DFT results

formula	case	theory	distance between the central Si and the leaving C [Å]	magnitude of the imaginary wavenumber [cm⁻¹]	interatomic distance r(Si-O) for the developing bond [Å]	angle of the bond being formed to the leaving-group bond [degrees]
second transition state in the aqueous cleavage of the Si-C bond of Si(CH2SiH3)F2-CH2SiH3 (a cluster model of SiC or SiCO) by F⁻	3 further explicit waters, etchant at 1 mol/L, associative path; at this point: Si-O forms, Si-C breaks and H transfer	B3LYP-D4/C-PCM	2.443	1116	1.860	73